First-principles data

We ran hybrid DFT (HSE06) on a nearest-neighbor C_O–Ti_Hf pair in ferroelectric orthorhombic hafnium oxide (charge -1, spin 1/2, on the O site with 3 Hf at a mean 2.10 Å, about C1 symmetry, nucleus: O with 4 Hf at 2.13 to 2.25 Å, 2.86 Å from the atom with the most spin) (remark: this charge is never the stable one; the electron may be partly the host's own) and found that its ¹⁷O A-tensor eigenvalue of smallest magnitude is -6.53 MHz, its principal component of A(¹⁷O) with the second-largest magnitude is -6.59 MHz, its largest-magnitude principal value of the ¹⁷O hyperfine tensor is -15.9 MHz and its A_iso^core(¹⁷O) is 2.27 MHz.